DFT results

InAs (F-43m) with 6.25% of the In atoms replaced by Y (1.1×10²¹ cm⁻³), ordered neutral dopants, lattice constants fixed at pristine r2SCAN+rVV10 values
functional: DFT-r2SCAN
remark: not checked against measurements
mean linear lattice strain if the cell were freed: 0.406 %
linear lattice strain per dopant density: 3.66 Å³
calculated change in the band gap from the dopants' lattice strain alone: -0.067 eV

titanium-doped SnO<sub>2</sub> (space group P42/mnm) with 4.17% of the tin substituted (1.1×10²¹ dopant atoms/cm³), neutral dopants in a periodic supercell, undoped r2SCAN lattice parameters
functional: DFT-r2SCAN
remark: not checked against measurements
mean linear lattice strain if the cell were freed: -0.185 %
lattice strain along c if the cell were freed: -0.281 %
lattice strain perpendicular to c if the cell were freed: -0.137 %
linear lattice strain per dopant density: -1.61 Å³
calculated change in the band gap from the dopants' lattice strain alone: 0.068 eV

heavily germanium-doped 3C-SiC (F-43m, doping concentration 1.5×10²¹ cm⁻³, 3.12% C-site substitution), neutral dopants in a periodic supercell, undoped r2SCAN lattice parameters
functional: DFT-r2SCAN
remark: not checked against measurements
mean linear lattice strain if the cell were freed: 0.853 %
linear lattice strain per dopant density: 5.65 Å³
calculated change in the band gap from the dopants' lattice strain alone: 0.017 eV

2H-WSe2 (P63/mmc) with As on 6.25% of the Se sites (2.0×10²¹ cm⁻³), bulk layered crystal, periodic array of neutral dopants, at the undoped r2SCAN+rVV10 lattice
functional: r2SCAN+rVV10
remark: not checked against measurements; rough, as the carriers share unlike valleys
mean linear lattice strain if the cell were freed: -0.232 %
lattice strain along c if the cell were freed: -1.185 %
lattice strain perpendicular to c if the cell were freed: 0.245 %
linear lattice strain per dopant density: -1.15 Å³
calculated change in the band gap from the dopants' lattice strain alone: -0.059 eV

Ia-3 In<sub>2</sub>O<sub>3</sub> with 9.5×10²⁰ H atoms/cm³ occupying 2.08% of the O positions, neutral dopants in a periodic supercell, undoped r2SCAN lattice parameters
functional: DFT-r2SCAN
remark: not checked against measurements
mean linear lattice strain if the cell were freed: 0.172 %
linear lattice strain per dopant density: 1.80 Å³
calculated change in the band gap from the dopants' lattice strain alone: -0.029 eV

Ti-substituted R3m InGaZnO<sub>4</sub> (In-site fraction 6.25%, dopant density 7.7×10²⁰ cm⁻³), periodically doped crystal with unmixed Ga and Zn layers, dopants neutral, r2SCAN cell kept as before doping
functional: DFT-r2SCAN
remark: not checked against measurements
mean linear lattice strain if the cell were freed: -0.047 %
lattice strain along c if the cell were freed: 0.101 %
lattice strain perpendicular to c if the cell were freed: -0.121 %
linear lattice strain per dopant density: -0.61 Å³
calculated change in the band gap from the dopants' lattice strain alone: 0.002 eV

heavily doped Si (Fd-3m) with Sb substituting for 0.463% of the host atoms (2.3×10²⁰ cm⁻³), neutral dopants in a periodic supercell, undoped r2SCAN lattice parameters
functional: DFT-r2SCAN
mean linear lattice strain if the cell were freed: 0.071 %
linear lattice strain per dopant density: 3.11 Å³

P63mc ZnO containing 1.2×10²¹ cm⁻³ of Ga_Zn substitutional defects (2.78% of Zn sites), neutral dopants in a periodic supercell, undoped r2SCAN lattice parameters
functional: DFT-r2SCAN
remark: not checked against measurements
mean linear lattice strain if the cell were freed: 0.105 %
lattice strain along c if the cell were freed: 0.194 %
lattice strain perpendicular to c if the cell were freed: 0.061 %
linear lattice strain per dopant density: 0.90 Å³
calculated change in the band gap from the dopants' lattice strain alone: -0.006 eV

Si<sub>3</sub>Ge (space group P-4m2) with substitutional P occupying 2.08% of the Si sublattice (7.5×10²⁰ atoms/cm³), ordered alloy, periodic array of neutral dopants, site beside 4 Si, at the undoped r2SCAN lattice, site symmetry -42m
functional: DFT-r2SCAN
remark: not checked against measurements; another form is close in energy, and other methods may prefer it; rough, as the carriers share unlike valleys
mean linear lattice strain if the cell were freed: -0.136 %
lattice strain along c if the cell were freed: -0.105 %
lattice strain perpendicular to c if the cell were freed: -0.152 %
linear lattice strain per dopant density: -1.80 Å³
calculated change in the band gap from the dopants' lattice strain alone: -0.011 eV

Ga-doped 4H-SiC (P6₃mc, 1.0×10²¹ cm⁻³, 2.08% of C sites substituted), periodic array of neutral dopants, site beside 4 Si (hexagonal), at the undoped r2SCAN lattice, site symmetry 3m
functional: DFT-r2SCAN
remark: not checked against measurements; another form is close in energy, and other methods may prefer it
mean linear lattice strain if the cell were freed: 0.568 %
lattice strain along c if the cell were freed: 0.701 %
lattice strain perpendicular to c if the cell were freed: 0.502 %
linear lattice strain per dopant density: 5.64 Å³
calculated change in the band gap from the dopants' lattice strain alone: -0.009 eV

InGaZnO4 (R3m) with Y on 6.25% of the Ga sites (7.7×10²⁰ cm⁻³), crystal with Ga and Zn in separate layers, periodic array of neutral dopants, at the undoped r2SCAN lattice
functional: DFT-r2SCAN
remark: not checked against measurements
mean linear lattice strain if the cell were freed: 0.335 %
lattice strain along c if the cell were freed: 0.353 %
lattice strain perpendicular to c if the cell were freed: 0.326 %
linear lattice strain per dopant density: 4.37 Å³
calculated change in the band gap from the dopants' lattice strain alone: -0.039 eV

germanium-doped SnO<sub>2</sub> (space group P42/mnm) with 4.17% of the tin substituted (1.1×10²¹ dopant atoms/cm³), neutral dopants in a periodic supercell, undoped r2SCAN lattice parameters
functional: DFT-r2SCAN
remark: not checked against measurements
mean linear lattice strain if the cell were freed: -0.328 %
lattice strain along c if the cell were freed: -0.408 %
lattice strain perpendicular to c if the cell were freed: -0.287 %
linear lattice strain per dopant density: -2.85 Å³
calculated change in the band gap from the dopants' lattice strain alone: 0.117 eV